First-principles data

Crystal; Space group; Method; Result; experimental value
V4O7; P-1; DFT-HSE06; theoretical smallest direct gap 0.94 eV; band gap = 0.15 eV
Pd4Cu; I4/mmm; G₀W₀@r²SCAN; "G0W0 electron lifetime at 2 eV 7.4 fs; G0W0 electron inelastic mean free path at 2 eV 8.6 nm; G0W0 electron inelastic mean free path at 5 eV 2.8 nm; hot-hole lifetime at 2 eV (G0W0) 1.7 fs; hole IMFP at 2 eV (G0W0) 0.5 nm"; -
AcGaO3; Pm-3m; DFT-r2SCAN; mean atomic volume 12.3 Å³/atom; -
MgZrN2; I41/amd; DD-r²SCANH with spin-orbit coupling; theoretical E_gap 1.76 eV; -